Computed values

compound, symmetry, system, functional, remark, γ_surf [J/m²]
monoclinic GaAlO3(100), C2/m, 17.7 Å film, PET-MAD-S 1.6 (machine-learned potential), -, 0.61
CoNiSi4, C2/m, "(110) surface, 10.8 Å film", PBE+rVV10L, doubtful: it includes the strain energy of another functional's geometry, 2.02
chalcopyrite AlAgSe2(110), -, 10.7 Å film, PBEsol, doubtful: it includes the strain energy of another functional's geometry, 0.39
Al2AgNi(11-20), R-3m, 5.6 Å film, WC, -, 1.53